First-principles data

- amorphous InGaZnO_x (In/Ga/Zn molar ratio 4/2/3), O atom (bonded to 3 In; 2.83 Å from the defect) at an O vacancy (charge 0; the missing O was bonded to 4 In; nearest metals In at 2.2 Å, In at 2.2 Å, In at 2.4 Å, In at 2.4 Å and In at 3.1 Å): r2SCAN (remark: such values missed their lab check; a learned potential made the glass) ¹⁷O QCC (C_Q) 5.03 MHz, EFG asymmetry parameter η 0.31
- amorphous InGaZnO4, O atom (bonded to 1 In, 1 Ga and 2 Zn; 3.07 Å from the defect) at interstitial H (charge -1; as H on metal; nearest metals In at 1.9 Å, Ga at 2.0 Å, Zn at 2.6 Å, Ga at 3.1 Å and Zn at 3.4 Å): HSE06 on r²SCAN geometries (remark: such values missed their lab check; a learned potential made the glass; usually not the lowest form at this charge) ¹⁷O QCC (C_Q) 2.86 MHz
- amorphous InGaZnO_x (In/Ga/Zn molar ratio 3/1/2), O atom (bonded to 1 In and 3 Zn; to 1 In and 4 Zn without the defect; 2.86 Å from the defect) at an O vacancy (charge 0; the missing O was bonded to 2 In, 1 Ga and 1 Zn; nearest metals In at 1.5 Å, In at 1.7 Å, Ga at 2.3 Å, Zn at 2.9 Å and Ga at 3.4 Å): HSE06 on r²SCAN geometries (remark: such values missed their lab check; a learned potential made the glass; includes a lasting rearrangement of the glass) ¹⁷O QCC (C_Q) -1.42 MHz
- amorphous InGaZnO_x (In/Ga/Zn molar ratio 1/3/6), O atom (bonded to 1 Ga and 2 Zn; 2.51 Å from the defect) at an O vacancy (charge +2; the missing O was bonded to 1 In and 3 Zn; nearest metals Zn at 2.2 Å, In at 2.4 Å, Zn at 2.8 Å, Ga at 3.0 Å and Zn at 3.0 Å): LAK on r²SCAN geometries (remark: such values missed their lab check; a learned potential made the glass) ¹⁷O QCC (C_Q) 3.16 MHz